Calculated properties

At the PBEsol (partly with r2SCAN force constants) + T-matrix and Boltzmann transport level, Zn incorporated on the Si sublattice in 4H-silicon carbide (4H structure, h site of the Si sublattice, defect charge -2, 1 × 10^20 defects per cm³, scattering by free carriers omitted) (remark: the same calculation in r2SCAN missed its lab check on dopants that give free carriers; from a small supercell, whose images affect the defect strongly) shows a mean phonon-defect scattering rate from the mass change alone (2 THz) of 0.16 ns⁻¹, a mean phonon-defect scattering rate from the mass change alone (3 THz) of 1.0 ns⁻¹, a mean phonon-defect scattering rate from the mass change alone (4 THz) of 4.5 ns⁻¹, a mean phonon-defect scattering rate from the mass change alone (6 THz) of 78 ns⁻¹, a mean phonon-defect scattering rate from the mass change alone (8 THz) of 94 ns⁻¹ and a mean phonon-defect scattering rate from the mass change alone (12 THz) of 48 ns⁻¹.